Simulation summary

Ag self-diffusion in bulk fcc Ag by RPBE (remark: the same calculation in r2SCAN missed its lab check) → V_Ag formation energy 0.66 eV, formation energy of the Ag self-interstitial atom (SIA) 2.56 eV